First-principles data

compound & symmetry & functional & result \\
\hline
Cu4Ti7S16 & R3m & DFT-r2SCAN & mean Bader charge on copper atoms 0.65 e; mean Bader charge on titanium atoms 1.85 e; mean Bader charge on sulfur atoms -0.97 e \\
KNaNbF$_6$ & C2/c & DFT-r2SCAN & mean Bader charge on potassium atoms 0.92 e; mean Bader charge on sodium atoms 0.91 e; mean Bader charge on niobium atoms 2.71 e; mean Bader charge on fluorine atoms -0.76 e \\
K$_2$ReF$_8$ & Pnma & DFT-r2SCAN & mean Bader charge on potassium atoms 0.92 e; mean Bader charge on rhenium atoms 3.24 e; mean Bader charge on fluorine atoms -0.64 e \\
SrRhCuIn & R3m & DFT-r2SCAN & mean Bader charge on strontium atoms 1.38 e; mean Bader charge on rhodium atoms -1.12 e; mean Bader charge on copper atoms -0.34 e; mean Bader charge on indium atoms 0.08 e \\